Simulation summary

Formula	Space group	System	Theory	Remark	Result
Ta2Ni5Pd5	Pmmm	-	DFT (LDA)	-	D(E) averaged from about 0.4 eV below to about 0.4 eV above E_F 0.789 states/eV per atom
TaNb10	C2/m	-	BEEF-vdW	-	D(E) averaged from about 0.4 eV below to about 0.4 eV above E_F 1.436 states/eV per atom
LaSc3Co4Ge2Si2	I4mm	-	DFT (LDA)	-	D(E) averaged from about 0.4 eV below to about 0.4 eV above E_F 0.802 states/eV per atom
Co5Al6	Immm	-	rev-vdW-DF2	-	D(E) averaged from about 0.4 eV below to about 0.4 eV above E_F 0.456 states/eV per atom
TiNiAl6	C2	-0.8% [100] uniaxial strain	r2SCAN+rVV10	-	D(E) averaged from about 0.4 eV below to about 0.4 eV above E_F 0.380 states/eV per atom; strain energy per atom 0.496 meV per atom; σ (uniaxial, tension positive) -1.429 GPa
ReMo3S8	Imm2	-	GFN1-xTB (tight binding)	-	D(E) averaged from about 0.4 eV below to about 0.4 eV above E_F 0.236 states/eV per atom
HfZrTi2Si8	Pm	-1.6% (100) biaxial strain	optB88-vdW	-	D(E) averaged from about 0.4 eV below to about 0.4 eV above E_F 0.289 states/eV per atom
Sc4TaNbCo6	I4/mmm	-	PBEsol+SOC	-	D(E) averaged from about 0.4 eV below to about 0.4 eV above E_F 0.854 states/eV per atom; maximum spin magnetic moment on a single atom 0.791 Bohr magnetons; magnitude of the largest atomic orbital magnetic moment 0.044 Bohr magnetons
Cu2ZnSnS4	Aem2	-	DFT-PBEsol	-	D(E) averaged from about 0.4 eV below to about 0.4 eV above E_F 0.263 states/eV per atom; energy difference ΔE with respect to the I-42m ordered configuration 71.77 meV per atom
TaMnSe5	P21/m	+1.5% axial strain along [010] at fixed cross-section	DFT-HSE06	not the ground state	D(E) averaged from about 0.4 eV below to about 0.4 eV above E_F 0.173 states/eV per atom; spin polarization near E_F 68.91 %; maximum spin magnetic moment on a single atom 4.095 Bohr magnetons
Hf3Co6B3Si2Ge	Fmm2	-2.25% biaxial strain in (001), no Poisson relaxation	DFT-r2SCAN	-	D(E) averaged from about 0.4 eV below to about 0.4 eV above E_F 0.424 states/eV per atom; strain energy per atom 20.82 meV per atom; average in-plane normal stress (+ tensile, − compressive) -13.46 GPa
MnFe4Pt3Pd4	Pmmm	-	DFT-PBEsol	not the ground state; doubtful: it relaxed to a cell whose proportions differ from the given one's by over 8%	D(E) averaged from about 0.4 eV below to about 0.4 eV above E_F 0.913 states/eV per atom; spin polarization near E_F -40.42 %; G_VRH 80.93 GPa; isotropic Young's modulus in the Voigt–Reuss–Hill (VRH) scheme 213.5 GPa; maximum spin magnetic moment on a single atom 3.568 Bohr magnetons; VRH Poisson's ratio 0.319
NpB2	P6/mmm	-	DFT (LDA)	-	D(E) averaged from about 0.4 eV below to about 0.4 eV above E_F 1.159 states/eV per atom; maximum spin magnetic moment on a single atom 1.185 Bohr magnetons
La3Cu2O7	I4/mmm	in the La3Pd2O7 lattice	DFT-r2SCAN	-	D(E) averaged from about 0.4 eV below to about 0.4 eV above E_F 0.212 states/eV per atom
Ti15Cd6Bi2As	Fmmm	-	DFT-HSE06	-	D(E) averaged from about 0.4 eV below to about 0.4 eV above E_F 0.567 states/eV per atom
SrTaO3	I4/mcm	-	DFT-PBEsol	-	D(E) averaged from about 0.4 eV below to about 0.4 eV above E_F 0.237 states/eV per atom
La4Zn4Al3In	Pm	-	r2SCAN+SOC	-	D(E) averaged from about 0.4 eV below to about 0.4 eV above E_F 0.525 states/eV per atom
Hf3Zr2MnGaSb2	Amm2	(100)-layered antiferromagnetic order	DFT-r2SCAN	-	D(E) averaged from about 0.4 eV below to about 0.4 eV above E_F 0.539 states/eV per atom; maximum spin magnetic moment on a single atom 4.154 Bohr magnetons; energy referenced to the solution from a ferromagnetic initial guess 120.3 meV per Mn atom
HfZr2VN4	C2	(110)-layered antiferromagnetic order	DFT-r2SCAN	-	D(E) averaged from about 0.4 eV below to about 0.4 eV above E_F 0.307 states/eV per atom; maximum spin magnetic moment on a single atom 1.975 Bohr magnetons; relative energy vs. FM start -34.92 meV per V atom
Pu3Sn	P4mm	-	DFT-HSE06	-	D(E) averaged from about 0.4 eV below to about 0.4 eV above E_F 0.705 states/eV per atom; maximum spin magnetic moment on a single atom 5.211 Bohr magnetons
CrAl4	I4/m	in the ferromagnetic phase	DFT-r2SCAN	doubtful: it relaxed to a cell whose proportions differ from the given one's by over 8%	D(E) averaged from about 0.4 eV below to about 0.4 eV above E_F 0.451 states/eV per atom; spin polarization near E_F -25.19 %; maximum spin magnetic moment on a single atom 2.709 Bohr magnetons
Y3Ni4Ge4	Immm	-	MS-PBEl	-	D(E) averaged from about 0.4 eV below to about 0.4 eV above E_F 0.571 states/eV per atom
Sc3Al	Pm-3m	-	optB86b-vdW+U+SOC	-	D(E) averaged from about 0.4 eV below to about 0.4 eV above E_F 1.274 states/eV per atom
Pt2NiPdSe8	P-1	on the lattice of Pt2NiPdS8	DFT-HSE06	-	D(E) averaged from about 0.4 eV below to about 0.4 eV above E_F 0.266 states/eV per atom